{"compound": "bare Cu(100)", "system": "ordered monolayer of the amine C4H11N (R-NH2 → RNH2*, R = butyl), 3.94 molecules per nm², 1 per cell", "method": "rev-vdW-DF2", "remark": "this kind of calculation missed its lab check; such changes were mostly too negative", "change in work function on coating [eV]": -2.40}